Calculated properties

formula; case; method; remark; barrier height from the separately adsorbed reactants [eV]
the reaction Mo(CH2CHCH2)Cp(CO)2* + O* → Mo(CH2CHCH)Cp(CO)2* + OH* on Mo(110); -; r2SCAN+rVV10//rev-vdW-DF2; the same calculation in rev-vdW-DF2 missed its lab check; 1.84
Si3H8* + Cl* → SiH3SiH2SiH2* + HCl* on the Si-terminated IrSi(011) surface (b < a < c); -; optB88-vdW//rev-vdW-DF2; "the same calculation in rev-vdW-DF2 missed its lab check; only an estimate, as no saddle converged; further bonds break past the saddle"; 0.56
elementary step NH3* + F* → NH2* + HF* on Cu(111); -; r2SCAN+rVV10//rev-vdW-DF2; "the same calculation in rev-vdW-DF2 missed its lab check; the top lies below the separated reactants or products"; 0.88
the reaction cyclo[C(C)CHCHCHCH]* + O* → cyclo[C(C)CCHCHCH]* + OH* on Ru(0001); -; optB88-vdW//rev-vdW-DF2; the same calculation in rev-vdW-DF2 missed its lab check; 1.89
the reaction acac* + N2H4* → Hacac* + NH2NH* on Ir(211); Hacac: acetylacetone (enol), acac: acetylacetonate; optB88-vdW//rev-vdW-DF2; the same calculation in rev-vdW-DF2 missed its lab check; 0.98
the reaction BF* + H* → HF* + B* on Rh(211); -; optB88-vdW//rev-vdW-DF2; the same calculation in rev-vdW-DF2 missed its lab check; 1.93
reaction Ti(CH3CH(CH3)O)2* + H* → Ti(CH3CH(CH3)O)* + CH3CH(CH3)OH* on Al-terminated Al3Ti(110); -; rev-vdW-DF2; "this method missed its lab check; the saddle is only one stage's, and another may be higher; DFT didn't follow the whole path"; 2.11
reaction Ti(N(CH3)2)* + H* → Ti* + HN(CH3)2* on Si-terminated TiSi(210) (axes b < c < a); -; optB88-vdW//rev-vdW-DF2; "the same calculation in rev-vdW-DF2 missed its lab check; the saddle is only one stage's, and another may be higher; DFT didn't follow the whole path"; 1.47
elementary step H2O* + Br* → HBr* + OH* on W(110); -; RPBE//rev-vdW-DF2; -; 1.30
Si3H8* + Br* -> SiH3SiH2SiH2* + HBr* step on the Si-terminated TaSi2(10-12) slab; -; RPBE//rev-vdW-DF2; -; 1.48
the reaction MoCl4* + SiCl3* → MoCl3* + SiCl4* on Si-terminated hexagonal MoSi2(10-11); -; r2SCAN+rVV10//rev-vdW-DF2; "the same calculation in rev-vdW-DF2 missed its lab check; the surface itself rearranges; only an estimate, as no saddle converged; further bonds break past the saddle"; 0.45
reaction Ti(CH3CH(CH3)O)4* + H* → Ti(CH3CH(CH3)O)3* + CH3CH(CH3)OH* on N/Ti-terminated TiN(100); -; r2SCAN+rVV10//rev-vdW-DF2; "the same calculation in rev-vdW-DF2 missed its lab check; the saddle is only one stage's, and another may be higher; DFT didn't follow the whole path"; 2.01
reaction Sc(Me-amd)* + H* → Sc* + HMe-amd* on Al/Sc-terminated Al3Sc(111); HMe-amd: N,N'-dimethylacetamidine, Me-amd: N,N'-dimethylacetamidinate; rev-vdW-DF2; "this method missed its lab check; the saddle is only one stage's, and another may be higher; the barrier may be too low, as DFT didn't follow the whole path; DFT didn't follow the whole path"; 2.35
the reaction HfNBr* + H* → HfN* + HBr* on Hf/N-terminated HfN(100); -; r2SCAN+rVV10//rev-vdW-DF2; "the same calculation in rev-vdW-DF2 missed its lab check; the program warned about an electronic state; freeing the products takes more than this barrier; only an estimate, as no saddle converged; a reactant or product has no intact minimum"; 3.58